Q: What does rev-vdW-DF2//r²SCAN+rVV10 give for the reaction ZrBr2* + 2 F* → Zr vacancy + ZrF2Br2(g) at a top Zr atom (originally bonded to 6 F; already out on the surface, 6.4 Å from its lattice site) on fluorinated monoclinic ZrO2(-111) surface at a F coverage of 18.0 nm⁻² (surface: rebuilt, cell area: 1.33 nm²) (remark: not checked against measurements; the surface has many rebuilt forms, and lower ones may exist; the surface is metastable, as it has a lower form)?
A: The energy required for desorption of the etch product is 2.14 eV.

Q: What does HSE06-D3(BJ)//r²SCAN+rVV10 give for the reaction YI* + 2 F* → Y vacancy + YF2I(g) at a top Y atom (originally bonded to 3 O and 3 F) on fluorinated bixbyite Y2O3(111), with 3.1 F per nm² (1.94 nm² cell) (remark: not checked against measurements; a state may be metastable)?
A: The energy required for desorption of the etch product is 8.71 eV.

Q: What does rev-vdW-DF2//r²SCAN+rVV10 give for the reaction Al(CO)2* + 3 F* → Al vacancy + AlF3(CO)2(g) at a top Al atom (originally bonded to 6 F) on six-coordinate site of α-AlF3(01-12) (1.92 nm^2 surface supercell) (remark: not checked against measurements; a state may be metastable)?
A: The energy required for desorption of the etch product is 2.38 eV.

Task: estimate the HSE06-D3(BJ)//r²SCAN+rVV10 result for the reaction Sn(NMe3)2* + 4 F* → Sn vacancy + SnF4(NMe3)2(g) at a top Sn atom (originally bonded to 6 F) on (001) surface of SnF4 (1.65 nm^2 surface supercell) (remark: not checked against measurements; a state may be metastable).
Answer: energy required for desorption of the etch product 2.65 eV

Q: What does ωB97M-V//r²SCAN+rVV10 give for the reaction Hf(acac)4* → Hf vacancy + Hf(acac)4(g) at a top Hf atom (originally bonded to 6 F) on (-111) surface of HfF4 (1.78 nm^2 surface supercell) (remark: not checked against measurements; a state may be metastable; crowded by its periodic images)?
A: The energy required for desorption of the etch product is 3.52 eV.

Q: What does HSE06-D3(BJ)//r²SCAN+rVV10 give for the reaction La(PEt3)* + 3 Cl* → La vacancy + LaCl3(PEt3)(g) at a top La atom (originally bonded to 8 Cl) on (10-10) surface of LaCl3 (1.96 nm^2 surface supercell) (remark: not checked against measurements)?
A: The energy required for desorption of the etch product is 5.17 eV.

Task: estimate the RPBE//r²SCAN+rVV10 result for the reaction Zn(PEt3)* + 2 F* → Zn vacancy + ZnF2(PEt3)(g) at a top Zn atom (originally bonded to 5 F) on (110) surface of ZnF2 (1.65 nm^2 surface supercell) (remark: not checked against measurements).
Answer: energy required for desorption of the etch product 1.35 eV

Task: estimate the HSE06-D3(BJ)//r²SCAN+rVV10 result for the reaction Mn(THF)* + 2 Cl* → Mn vacancy + MnCl2(THF)(g) at a top Mn atom (originally bonded to 5 Cl) on (10-14) surface of MnCl2 (1.58 nm^2 surface supercell) (remark: not checked against measurements).
Answer: energy required for desorption of the etch product 3.01 eV